Computed values

crystal	symmetry	case	functional	calculated Eg [eV]
scheelite-type barium tungstate	-	-1.2% uniaxial strain along [001]	evGW0@r2SCAN	7.53
EuSrTi2O6	I-42m	+1.5% biaxial strain in the (001) plane, other dimensions held	PBEsol	0.00